PBEsol predicts that Cu2ZnO4 (space group I41/a, No. 88) (biaxial ε∥ = -1.2%, (001) plane) has a strain energy of 2.592 meV per atom and an average in-plane normal stress (+ tensile, − compressive) of -3.349 GPa.